Calculated properties

Formula & Space group & Theory & Electron density-of-states effective mass [m_0] & Effective density of states in the conduction band at room temperature [per cm³] & CB1–CB2 separation [eV] & m$_h$* [m_0] & Hole DOS mass m$_{dh}$ [m_0] & Valence band effective density of states N$_v$ at room temperature [per cm³] \\
\hline
NaCoS2 & P-3m1 & r2SCAN & 3.3 & 1.5e+20 & 0.31 & 3.3 & 11 & 9e+20 \\